Calculated properties

Zr2Pt2GaSb [I-42d]
functional: r²SCAN
directionally averaged hole effective mass (harmonic mean): 0.526 m_0

CsLuO2 [P63/mmc]
functional: TASK
directionally averaged hole effective mass (harmonic mean): 1.351 m_0

Be2Ge2PAs3 [C2]
functional: PBEsol+D3(BJ)
directionally averaged hole effective mass (harmonic mean): 0.215 m_0

TaLi3S3Te [R3m]
functional: r2SCAN-L
directionally averaged hole effective mass (harmonic mean): 1.880 m_0

AuBa2P [R-3m]
functional: PBEsol
remark: doubtful
directionally averaged hole effective mass (harmonic mean): 1.849 m_0

IrAgS2 [R-3m]
functional: LDA
directionally averaged hole effective mass (harmonic mean): 0.642 m_0

ZnCd2MgSe4 [Amm2]
functional: PBEsol
directionally averaged hole effective mass (harmonic mean): 0.234 m_0
G_VRH: 17.54 GPa
isotropic Young's modulus in the Voigt–Reuss–Hill (VRH) scheme: 47.40 GPa
Voigt-Reuss-Hill Poisson ratio ν_VRH: 0.352
polycrystalline longitudinal sound velocity: 3.908 km s⁻¹

AlIrHfCa [F-43m]
functional: r²SCAN
remark: doubtful: two programs disagree under PBEsol
directionally averaged hole effective mass (harmonic mean): 0.641 m_0

CdMgSSe [P3m1], external pressure of 6 GPa
functional: AM05
directionally averaged hole effective mass (harmonic mean): 0.460 m_0

In2ScAg3Se6 [C2/m]
functional: r²SCAN
directionally averaged hole effective mass (harmonic mean): 0.761 m_0
mixing energy relative to AgScSe2 and AgInSe2 in the R-3m structure: 16.54 meV/atom

Lu4S4TeSe [C2/m]
functional: MGGAC
directionally averaged hole effective mass (harmonic mean): 0.773 m_0

Cd2GeSiAs3P [P1]
functional: r²SCAN
directionally averaged hole effective mass (harmonic mean): 0.149 m_0
frequency of the highest optical mode at Γ in the computed cell: 438.7 cm-1
mixing energy relative to Cd2GeSiP4 and Cd2GeSiAs4 in the I-4 structure: 2.675 meV/atom

ScBi3Se6 [R3m]
functional: r2SCAN+D3(BJ)
directionally averaged hole effective mass (harmonic mean): 0.490 m_0

BiTeF [P6_3mc]
functional: r²SCAN
directionally averaged hole effective mass (harmonic mean): 0.530 m_0

PbAuCl3 [Pm]
functional: r²SCAN
remark: doubtful
directionally averaged hole effective mass (harmonic mean): 2.655 m_0

LaSb2O4I [P4/mmm]
functional: SCAN
directionally averaged hole effective mass (harmonic mean): 0.588 m_0

Mg4SrS3O2 [Cm]
functional: PBEsol
directionally averaged hole effective mass (harmonic mean): 0.757 m_0
frequency of the highest optical mode at Γ in the computed cell: 486.4 cm-1

InZnCsF6 [P312]
functional: PBEsol
remark: doubtful
directionally averaged hole effective mass (harmonic mean): 5.749 m_0

In3ScBN5 [R3m]
functional: LDA
directionally averaged hole effective mass (harmonic mean): 0.461 m_0

In2PSb [Cm]
functional: r2SCAN+D3(BJ)
remark: doubtful: the gap is so narrow that the bands may be inverted
directionally averaged hole effective mass (harmonic mean): 0.062 m_0

MgBaAsBr [P4/nmm]
functional: r2SCAN+SOC
directionally averaged hole effective mass (harmonic mean): 1.011 m_0

Ag3Cs3As2 [R-3m]
functional: MVS
directionally averaged hole effective mass (harmonic mean): 1.178 m_0

PbTlTeBr [R3m]
functional: PBEsol
directionally averaged hole effective mass (harmonic mean): 0.279 m_0
G_VRH: 10.65 GPa
isotropic Young's modulus in the Voigt–Reuss–Hill (VRH) scheme: 28.36 GPa
C11: 39.66 GPa
C12: 21.00 GPa

AlRbSi [P-6m2]
functional: AM05
directionally averaged hole effective mass (harmonic mean): 0.248 m_0
G_VRH: 23.08 GPa
isotropic Young's modulus in the Voigt–Reuss–Hill (VRH) scheme: 56.38 GPa
C11: 102.2 GPa
C12: 32.51 GPa

Sr2BaO3 [Immm]
functional: HSE06
remark: doubtful
directionally averaged hole effective mass (harmonic mean): 1.345 m_0

SnZnNa2Se3S [Cm]
functional: PBEsol
remark: doubtful
directionally averaged hole effective mass (harmonic mean): 1.025 m_0

Au2RbCsO4 [Amm2]
functional: mTASK
remark: doubtful
directionally averaged hole effective mass (harmonic mean): 2.208 m_0

AuLi4NI2 [Immm]
functional: MS0
remark: doubtful
directionally averaged hole effective mass (harmonic mean): 0.831 m_0

Ga2SeSTe [Cc]
functional: LDA
directionally averaged hole effective mass (harmonic mean): 0.397 m_0
mixing energy relative to Ga2Se2Te and Ga2S2Te in the I41md structure: 0.045 meV/atom

Zn2GeSiN4 [I-4]
functional: LDA
remark: doubtful
directionally averaged hole effective mass (harmonic mean): 0.736 m_0

PbIn2Cl6 [R3]
functional: r2SCAN+rVV10
directionally averaged hole effective mass (harmonic mean): 2.273 m_0

LaRhH6 [R-3m]
functional: TASK
directionally averaged hole effective mass (harmonic mean): 0.434 m_0